DFT results

Task: estimate the HSE06+D3(BJ)//r2SCAN+rVV10 result for a cluster of 4 cobalt atoms on hydroxylated monoclinic HfO2(-111) with terminal and bridging OH densities of 2.3 and 2.3 per nm² (unreacted with the surface) (remark: the same calculation in r2SCAN+rVV10 missed its lab check; the program warned about an electronic state).
Answer: ΔE(upright or heaped − flat-lying) 0.75 eV

Q: What does rev-vdW-DF2 give for the Au_5 cluster on a 1T-PtSe2 monolayer (unreacted with the surface) (remark: the same calculation in r2SCAN+rVV10 missed its lab check; the flat form isn't level)?
A: The ΔE(upright or heaped − flat-lying) is -0.02 eV.

Q: What does RPBE give for a 5-atom In cluster on bare cubic TaN(100), distorted (unreacted with the surface) (remark: the same calculation in r2SCAN+rVV10 missed its lab check; a soft, vacancy-free slab, unlike the real crystal)?
A: The ΔE(upright or heaped − flat-lying) is 0.24 eV.

Task: estimate the r2SCAN+rVV10 result for Sb_6 on F-terminated TiN(111), F filling every site of the next N layer (unreacted with the surface) (remark: this method missed its lab check; an idealized termination).
Answer: ΔE(upright or heaped − flat-lying) -1.58 eV